GFN1-xTB (tight binding) gives CuAu-ordered In0.5Ga0.5P a lowest optical phonon at the zone centre (negative if imaginary) of 69.23 cm⁻¹. PBEsol predicts that Mn4ScEuP4 in No. 10 (uniaxially strained by +2.4% along [010]) has a lattice constant a of 6.360 Å, a lattice constant b of 3.826 Å, a lattice constant c of 6.369 Å, a density of 5.793 g/cm³, a mean distance to the nearest neighbour of 2.333 Å and a shortest distance from P to its first shell of neighbours of 2.217 Å. PBE gives HfSnPb2O6 in No. 160 (uniaxially strained by -4.5% along [11-20]) a lattice constant a of 5.866 Å, a lattice constant c of 14.77 Å, a density of 9.439 g/cm³, a mean distance to the nearest neighbour of 2.125 Å, a shortest distance from O to its first shell of neighbours of 2.018 Å and a longest distance from O to its first shell of neighbours of 2.174 Å. PBE+U gives AlZnGd3S7 in No. 173 a lattice constant a of 9.821 Å and a lattice constant c of 6.249 Å. Tersoff (force field) predicts that GeSi11 in No. 8 has a lowest optical phonon at the zone centre (negative if imaginary) of 132.9 cm⁻¹. MACE-MPA-0 (machine-learned potential) predicts that ScInN2 in P4/mmm has a bulk modulus of 181 GPa. rev-vdW-DF2 gives Sn4Pb4C5Ge3 in P3m1 a volume of 21.8 Å³ per atom. PBEsol predicts that ZnMgSi2O6 in No. 8 (uniaxially strained by -1% along [010]) has a longest distance from Si to its first shell of neighbours of 1.695 Å and a mean transverse strain of 0.316 %. PBE gives Ni2PtFe in No. 216 (remark: doubtful: a missing or small moment may come from starting with too little spin, or none) a density of states within about 0.2 eV of the Fermi level of 2.489 states/eV per atom and a mean Fermi velocity of 1.492 10⁵ m/s. PBEsol predicts that InNaO in P4/mmm (+2.4% biaxial strain in the (001) plane, other dimensions held) has a mean distance to the nearest neighbour of 2.285 Å, a shortest distance from O to its first shell of neighbours of 2.216 Å and a longest distance from O to its first shell of neighbours of 2.424 Å. PBEsol predicts that ordered Zr0.75Ti0.25O2 in No. 121 has a lowest optical phonon at the zone centre (negative if imaginary) of 97.84 cm⁻¹ and a mean electronic relative permittivity of 5.796. PBEsol gives Ru3Ir2Co in P-3m1 (-1.5% uniaxial strain along [0001]) a density of states within about 0.2 eV of the Fermi level of 1.058 states/eV per atom, a spin polarisation near the Fermi level of -5.99 %, a largest spin moment on one atom of 1.187 μB, an energy relative to the unstrained cell of 5.768 meV/atom and a uniaxial stress, positive in tension of -9.398 GPa. PBEsol+D3(BJ) gives brownmillerite Sr2In2O5 in Ima2 a calculated smallest direct gap of 1.057 eV. PET-OMat-S (machine-learned potential) predicts that GaMn3Li2O8 in No. 166 ([11-20]–[0001] shear strain: +1.5%) has an energy relative to the unstrained cell of 0.415 meV/atom and a shear stress of 0.830 GPa. PBE gives yttrium dodecaboride (YB12) in No. 225 a calculated band gap of 0.00 eV. Experimentally, YB12 (Fm-3m) has a band gap of 0 eV (a metal, no gap). PBE gives C15 W2Zr ((001)-plane biaxial strain: -3.6%) (remark: without LO-TO splitting) a highest zone-center phonon of 276 cm⁻¹. SevenNet-0 (machine-learned potential) predicts that GaSc3O6 in No. 148 has a formation energy of -3.13 eV per atom. LDA gives ordered Cd0.75Zn0.25Te in No. 6 an electron effective mass of 0.05 electron masses. PBE predicts that TaNbCo4 in P-3m1 (+1% biaxial strain in the (0001) plane) has a lattice constant a of 4.815 Å, a lattice constant c of 7.672 Å, a density of 10.99 g/cm³, a mean distance to the nearest neighbour of 2.504 Å, a shortest distance from Co to its first shell of neighbours of 2.371 Å and a longest distance from Co to its first shell of neighbours of 2.444 Å. r2SCAN gives a sheet of Pb4SSeTe2 a calculated smallest direct gap of 0.594 eV. PBE predicts that a sheet of Ga2SeS (+2% uniaxial strain along a shortest lattice vector, other dimensions held) (remark: doubtful) has an ionization energy of 5.86 eV. PBE gives matlockite PbFCl ((001)-plane biaxial strain: -1.5%) an energy relative to the unstrained cell of 2.071 meV/atom and a mean in-plane stress, positive in tension of -0.982 GPa. r2SCAN predicts that HfAl2BaO6 in No. 121 has a volume of 10.7 Å³ per atom. PBE gives Pd3Co5 in No. 187 a density of states within about 0.2 eV of the Fermi level of 1.084 states/eV per atom, a spin polarisation near the Fermi level of -57.44 % and a largest spin moment on one atom of 1.855 μB. PBEsol gives Zn3Hg3S5Se in No. 156 ((0001)-plane biaxial strain: +2%) a volume of 23.3 Å³ per atom. PBE gives FeCrB2 in No. 109 (uniaxially strained by +2% along [110]) a mean transverse strain of -0.370 %. LDA predicts that Al2B2N3P in No. 187 has a calculated band gap of 0.00 eV. GLLB-SC gives a sheet of GeO (remark: doubtful) a hole mass (harmonic mean over directions) of 1.743 m_e. PBEsol predicts that ordered Ta0.25Nb0.75N in No. 187 (uniaxially strained by +0.75% along [0001]) has an energy relative to the unstrained cell of 1.309 meV/atom and a uniaxial stress, positive in tension of 5.658 GPa. rigid-ion Morse (force field) predicts that MgScAlO4 in R3m (-1.6% uniaxial strain along [11-20]) has an energy relative to the unstrained cell of 1.528 meV/atom and a uniaxial stress, positive in tension of -2.903 GPa. r2SCAN predicts that HgCuCl4 in No. 115 (remark: doubtful: it includes the strain energy of another functional's geometry) has a formation energy of -0.65 eV per atom. PBE gives AlC6 in No. 191 a formation energy of 0.22 eV per atom.